Simulation summary

Q: What does DFT (r2SCAN) give for Ga on Al's site next to a vacancy of Al in wurtzite AlN (P63mc) (net spin 1 μB at charge -2 and 0 μB at charge -3, in a metastable form at charge -2)?
A: The offset ΔQ of the potential energy curve minima for charge states -2 and -3 is 1.47 amu^½ Å and the ΔR$_{max}$ between charge states -2 and -3 is 0.14 angstrom.

Task: estimate the RPBE result for grain boundary diffusion of Ti along the Σ3(111)[1$\bar{1}$0] symmetric tilt boundary of fcc Ir (remark: the same calculation in r2SCAN missed its lab check).
Answer: diffusion activation energy along [1$\bar{1}$0], including any defect formation 3.50 eV, diffusion activation energy along [11$\bar{2}$], including any defect formation 3.50 eV, change in diffusion activation energy from bulk to boundary (direction of lowest activation energy) -0.65 eV and minimum Q$_{gb}$ plus segregation energy, relative to lattice diffusion -0.77 eV

Task: estimate the r2SCAN + T-matrix and Boltzmann transport result for an Au-for-Ga substitution in β-gallium sesquioxide (octahedral Ga site, neutral charge state, directionally averaged) (remark: this method missed its lab check).
Answer: phonon thermal conductivity at room temperature and a defect density of 1 × 10¹⁷ cm⁻³ 18.7 W/(m·K), lattice component of the thermal conductivity at room temperature with 1 × 10¹⁸ defects per cm³ 18.7 W/(m·K), phonon thermal conductivity at room temperature and a defect density of 1 × 10¹⁹ cm⁻³ 18.1 W/(m·K), lattice thermal conductivity κ$_L$ (300 K, 1e20 defects/cm³) 14.6 W/(m·K) and lattice thermal conductivity κ$_L$ (300 K, 1e21 defects/cm³) 7.70 W/(m·K)

Q: What does r2SCAN+rVV10 give for the etch step (*NH)2(*O)SiF + HF(g) + NH3(g) → (*NH)2SiF2 + *OH + NH3(g) (HF breaking the Si-O back bond, with NH3 as the proton's relay; NH in place of two of the site's O neighbours) on α-cristobalite SiO$_2$ cut along the (101) plane and hydroxylated to 4.9 Q³ Si–OH groups per nm² (1.63 nm² surface cell) (remark: the saddle covers only a later part of the step)?
A: The outward dipole moment of the cell at the TS relative to the unreacted surface is 0.23 e Å.

Task: estimate the rev-vdW-DF2 result for solid Sc(C17H29)(C8H8) (molecular crystal, space group P21/c, 4 formula units per primitive cell, hypothetical packing copied from the Y analogue) (remark: this method missed its lab check on differences between like compounds; this functional's sublimation energies depend on the pseudopotentials).
Answer: static sublimation energy without vibrational contributions 132.7 kJ/mol, estimated sublimation enthalpy ΔH$_{sub}$ at 298 K (static ΔE$_{sub}$ − 2RT) 127.8 kJ/mol, cohesive energy of the crystal relative to unrelaxed molecules 136.9 kJ/mol and conformational energy change from the in-crystal to the relaxed gas-phase geometry -4.2 kJ/mol

Q: What does BEEF-vdW on rev-vdW-DF2 geometries give for an ordered monolayer of the phosphonic acid C18H39O3P (R-PO(OH)2 → RPO3* + H2, R = octadecyl) on clean Ag(111) (remark: not checked against measurements; a small difference, which magnifies errors)?
A: The reaction energy ΔE$_r$ per molecule inserted into the monolayer (from 3.47 to 3.97 molecules/nm², negative if downhill) is 3.0 eV and the reaction energy ΔE$_r$ per molecule inserted into the monolayer (from 3.97 to 4.63 molecules/nm², negative if downhill) is 1.3 eV.

Task: estimate the DFT (r2SCAN) result for an O atom (bonded to 1 Ga and 3 Zn; 2.90 Å from the defect) at an O vacancy (charge +2; the missing O was bonded to 2 Ga and 1 Zn; nearest metals Ga at 1.9 Å, Zn at 2.2 Å, Zn at 3.3 Å, Zn at 3.5 Å and Zn at 3.5 Å) in amorphous Ga-Zn-O with Ga:Zn = 1:5 (remark: not checked against measurements; a learned potential made the glass; includes a lasting rearrangement of the glass; without the cell's charged background, about 0.2 eV higher per unit of positive charge; with the core hole its sign may differ).
Answer: O 1s BE shift (initial state only) vs. mean O BE of the defect-free film 0.67 eV and defect-induced initial-state shift in the O 1s binding energy of the same atom 0.42 eV

Task: estimate the hybrid DFT (HSE06) result for a Sc-for-Mg substitution paired with a Ga-for-Mg substitution in rock-salt magnesium monoxide (charge -1, spin 1/2, about C2v symmetry, nucleus: O with 5 Mg at 2.03 to 2.13 Å and 1 Sc at 2.20 Å, 2.2 Å from the atom with the most spin, mean of 2 alike) (remark: the sign means little, as η is near 1).
Answer: ¹⁷O quadrupole coupling constant -0.76 MHz and quadrupolar asymmetry parameter η$_Q$ 0.90

Q: What does DFT (LDA) give for monoclinic (P21/c) Hf0.5Zr0.5O2 with Ga on 12.5% of the cation sites and compensating vacancies on 3.12% of the O sites (clamped to the polar phase's (001) plane at -2% biaxial strain, in its own lowest orientation, one quasi-random Hf14Zr14Ga4O62 cell) (remark: not checked against measurements)?
A: The film energy relative to the polar orthorhombic phase (Pca2_1) film is -39.5 meV per formula unit.

Q: What does DFT (r2SCAN) give for an interstitial H atom paired with a Zr-for-La substitution in hexagonal lanthanum sesquioxide (charge 0, C1 but nearly Cs symmetry, local vibrational mode: the 5th highest of 5, mostly of atoms other than the defect's H) (remark: its lab check passed, but had no case like this; the structure may be metastable in r2SCAN; may lie within the host's longitudinal optical band)?
A: The harmonic frequency ω is 560 cm-1.

Q: What does TASK give for interstitial H near the interface of amorphous Al2O3 on amorphous SiO2 (3.0 Å into the amorphous Al2O3 from interface 1, bonded to 1 O at charge +1, bonded to 2 Al at charge -1) (remark: one site in one model; its depth differs with its charge; the same calculation in HSE06 missed its lab check)?
A: The E(+1/-1) − E$_V$, with E$_V$ of amorphous Al$_2$O$_3$ is 3.16 eV.

Task: estimate the result of a mean-field microkinetic model on optB88-vdW//rev-vdW-DF2 (worse than guessing on published processes) for thermal CoSi$_2$ ALD with the precursor [Co(tmeda)Cl$_2$] pulsed before the co-reactant SiH$_3$N(CH$_3$)$_2$ on the mixed Co–Si termination of CoSi$_2$(110) (doses: 10 Pa for 2 s then 100 Pa for 10 s, with 5 s purges, tmeda: tetramethylethylenediamine) (remark: this model missed its lab check; growth from the precursor alone may be false; the model has no sink for the precursor's carbon, so any that stays limits growth; some by-products' volatility is assumed; no growth of CoSi2, with solid C favoured; that may be false, as this functional puts deposition too far uphill; not yet steady).
Answer: net Co atom uptake per ALD cycle at 100 °C 0.069 atoms/nm² and net Si atom uptake per ALD cycle at 100 °C 0.14 atoms/nm²